Simulation summary

Q: What does PBE0 give for Sr$_{2}$MgTeO$_{6}$ (I4/m, #87)?
A: The theoretical E$_{g}$ (direct) is 5.47 eV, the density is 5.66 g/cc and the energy relative to the most stable decomposition products is -53 meV/atom.

Task: estimate the r2SCAN+rVV10 result for Ba$_{2}$AgP (R$\bar{3}$m, #166).
Answer: theoretical E$_{g}$ (direct) 0.94 eV

Q: What does hybrid DFT (HSE06) give for CuBe$_{3}$BS$_{5}$ (C222$_{1}$, #20)?
A: The theoretical E$_{g}$ (direct) is 3.53 eV.

Q: What does hybrid DFT (HSE06) give for germanium diarsenide (GeAs$_{2}$) (Pmc2$_{1}$, #26)?
A: The theoretical E$_{g}$ (direct) is 1.80 eV.
Experimentally, GeAs2 (orthorhombic GeAs2 type, Pbam) has a band gap of 1.06 eV.

Q: What does hybrid DFT (HSE06) give for LaCuTeSe (P21/c)?
A: The theoretical E$_{g}$ (direct) is 1.02 eV.

Q: What does hybrid DFT (HSE06) give for yttrium oxyselenide (Y$_{2}$O$_{2}$Se) (I4/mmm, #139)?
A: The theoretical E$_{g}$ (direct) is 3.46 eV.

Task: estimate the HSE06+D3 result for Sn$_{3}$GeS$_{8}$ (P$\bar{3}$m1, #164).
Answer: theoretical E$_{g}$ (direct) 2.15 eV, density 4.51 g/cc and energy relative to the most stable decomposition products 41 meV/atom

Q: What does hybrid DFT (HSE06) give for K2Cu3S2Br (R-3m)?
A: The theoretical E$_{g}$ (direct) is 2.58 eV and the bandgap calculated with spin–orbit coupling (SOC) is 2.57 eV.

Task: estimate the hybrid DFT (HSE06) result for barium thiosilicate (Ba$_{2}$SiS$_{4}$) (Pnma, #62).
Answer: theoretical E$_{g}$ (direct) 4.09 eV and bandgap calculated with spin–orbit coupling (SOC) 4.08 eV

Task: estimate the hybrid DFT (HSE06) result for Mn2SnTe4 (Pnma).
Answer: theoretical E$_{g}$ (direct) 0.52 eV

Q: What does hybrid DFT (HSE06) give for HgGa$_{2}$SiAs$_{4}$ (I$\bar{4}$, #82)?
A: The theoretical E$_{g}$ (direct) is 0.60 eV.

Task: estimate the r2SCAN+U result for Al$_{2}$MoO$_{6}$ (P4$_{2}$/mnm, #136).
Answer: theoretical E$_{g}$ (direct) 1.49 eV

Task: estimate the hybrid DFT (HSE06) result for RuTeSe (P2$_{1}$3, #198).
Answer: theoretical E$_{g}$ (direct) 1.34 eV

Q: What does DFT (r2SCAN) give for zinc cyanamide (ZnCN$_{2}$) (I$\bar{4}$2d, #122)?
A: The theoretical E$_{g}$ (direct) is 4.27 eV.

Task: estimate the B3LYP result for titanium dioxide (TiO$_{2}$) (Pmmn, #59).
Answer: theoretical E$_{g}$ (direct) 4.90 eV and density 3.43 g/cc
In experiments on TiO2 (anatase, I41/amd), the smallest direct gap is 3.5 eV. In experiments on TiO2 (phase not stated), the density is 4.1 g/cm³.

Q: What does hybrid DFT (HSE06) give for NaCa$_{4}$AlAs$_{4}$ (Cm, #8)?
A: The theoretical E$_{g}$ (direct) is 1.58 eV, the density is 3.19 g/cc and the energy relative to the most stable decomposition products is 99 meV/atom.

Task: estimate the hybrid DFT (HSE06) result for TlIn(PO$_{4}$)(OH) (Pna2$_{1}$, #33).
Answer: theoretical E$_{g}$ (direct) 4.83 eV, density 5.50 g/cc and energy relative to the most stable decomposition products -11 meV/atom

Task: estimate the hybrid DFT (HSE06) result for radium oxide (RaO) (P6$_{3}$/mmc, #194).
Answer: theoretical E$_{g}$ (direct) 3.43 eV

Q: What does hybrid DFT (HSE06) give for K$_{5}$Na$_{2}$LiSi$_{8}$ (P2$_{1}$2$_{1}$2$_{1}$, #19)?
A: The theoretical E$_{g}$ (direct) is 2.28 eV.

Task: estimate the hybrid DFT (HSE06) result for calcium metaborate (CaB$_{2}$O$_{4}$) (C2/c, #15).
Answer: theoretical E$_{g}$ (direct) 7.31 eV

Q: What does hybrid DFT (HSE06) give for Pd$_{2}$SnS$_{6}$ (P$\bar{3}$m1, #164)?
A: The theoretical E$_{g}$ (direct) is 1.53 eV.

Q: What does DFT (r2SCAN) give for NaBaBr3 (Pnma)?
A: The theoretical E$_{g}$ (direct) is 4.40 eV.

Task: estimate the hybrid DFT (HSE06) result for Ag2SnCl6 (P-31m).
Answer: theoretical E$_{g}$ (direct) 2.12 eV and bandgap calculated with spin–orbit coupling (SOC) 1.63 eV

Task: estimate the DFT (r2SCAN) result for lanthanum tantalate (LaTaO$_{4}$) (P2$_{1}$/c, #14).
Answer: theoretical E$_{g}$ (direct) 3.95 eV